Calculated properties

## Cu3Sn [P63/mmc], (10-10) surface, 14.3 Å film
HISS results
remark: doubtful: it includes the strain energy of another functional's geometry
surface formation energy: 1.05 J/m²

## Au-Ga compound Au₂Ga₅ [C2/c], (001)-oriented surface, 12.3-Å-thick slab
DFT-PBEsol results
surface formation energy: 0.64 J/m²

## Mg-Rh-Pt compound Mg₃RhPt₂ [P3̄m1], (101̄0)-oriented surface, 7.6-Å-thick slab
optB88-vdW results
remark: doubtful: it includes the strain energy of another functional's geometry
surface formation energy: 1.81 J/m²

## W-Rh compound WRh₂ [I4₁/amd], (001)-oriented surface, 5.7-Å-thick slab
DFT-PBEsol results
surface formation energy: 3.66 J/m²

## In5N2As2Sb [R3m], (11-20) surface, 8.0 Å film
DFT-r2SCAN results
surface formation energy: 0.24 J/m²

## LiGeBiTe3 [P3m1], (11-20) surface, 4.3 Å film
DFT-HSE06 results
surface formation energy: 0.15 J/m²

## ordered Cd₀.₂Hg₀.₈S₀.₂Se₀.₈ [I4̄m2], (100)-oriented surface, 8.6-Å-thick slab
r2SCAN+SOC results
remark: doubtful: it includes the strain energy of another functional's geometry
surface formation energy: 0.22 J/m²

## magnesium nickel oxide (Mg₂NiO₃) [P3̄m1], (112̄0)-oriented surface, 7.5-Å-thick slab
r2SCAN+rVV10 results
surface formation energy: 2.61 J/m²

## Y-Cu-Bi compound YCuBi₂ [P4/nmm], (100)-oriented surface, 4.5-Å-thick slab
DFT-HSE06 results
remark: doubtful: it includes the strain energy of another functional's geometry
surface formation energy: 0.55 J/m²

## Co-Pt-Ni compound Co₂PtNi₂ [C2/m], (001)-oriented surface, 4.0-Å-thick slab
DFT-r2SCAN results
remark: doubtful: it includes the strain energy of another functional's geometry
surface formation energy: 2.49 J/m²

## tungsten phosphide (W₂P₃) [C2/m], (100)-oriented surface, 10.4-Å-thick slab
r2SCAN+D3(BJ)-ATM+SOC results
surface formation energy: 1.34 J/m²

## Y-Fe-Al compound Y₂Fe₃Al [P6₃/mmc], (101̄0)-oriented surface, 4.5-Å-thick slab
MACE-MPA-0 (machine-learned potential) results
surface formation energy: 1.09 J/m²

## Mg-Y compound MgY₂ [Cmcm], (001)-oriented surface, 13.5-Å-thick slab
DFT-r2SCAN results
surface formation energy: 1.03 J/m²

## Ca-Zr-Pd compound Ca₄ZrPd₅ [P4/mmm], (110)-oriented surface, 9.7-Å-thick slab
PET-MAD-S 1.6 (machine-learned potential) results
surface formation energy: 0.89 J/m²

## NbSiSb [P4/nmm], (101)-oriented surface, 6.6-Å-thick slab
DFT-HSE06 results
remark: doubtful: it includes the strain energy of another functional's geometry
surface formation energy: 1.84 J/m²

## Nb-Au compound Nb₈Au [I4/mmm], (100)-oriented surface, 9.7-Å-thick slab
DFT-PBEsol results
surface formation energy: 3.04 J/m²

## Ta-Nb compound Ta₄Nb₅ [I4/mmm], (100)-oriented surface, 9.8-Å-thick slab
DFT-r2SCAN results
surface formation energy: 2.58 J/m²

## Nb-Ru compound Nb₂Ru [P3̄m1], (112̄0)-oriented surface, 4.5-Å-thick slab
DFT-HSE06 results
remark: doubtful: it includes the strain energy of another functional's geometry
surface formation energy: 2.53 J/m²

## uranium platinum carbide (U₂PtC₂) [I4/mmm], (110)-oriented surface, 4.9-Å-thick slab
DFT-PBEsol results
surface formation energy: 1.61 J/m²

## Ti₄C₂AsP [P6̄m2], (112̄0)-oriented surface, 7.8-Å-thick slab
r2SCAN+SOC results
surface formation energy: 2.18 J/m²

## Mg-La-Pt-Cu compound Mg₄La₂PtCu [Amm2], (010)-oriented surface, 6.5-Å-thick slab
r2SCAN+SOC results
surface formation energy: 1.01 J/m²

## MgPdAuZn [F-43m], (110) surface, 11.1 Å film
PET-OMat-S (machine-learned potential) results
surface formation energy: 0.86 J/m²

## Sr2AgBi [Fm-3m], (110) surface, 11.2 Å film
DFT-HSE06 results
remark: doubtful: it includes the strain energy of another functional's geometry
surface formation energy: 0.53 J/m²

## BaZn [P63/mmc], (10-10) surface, 12.0 Å film
HISS results
remark: doubtful: it includes the strain energy of another functional's geometry
surface formation energy: 0.54 J/m²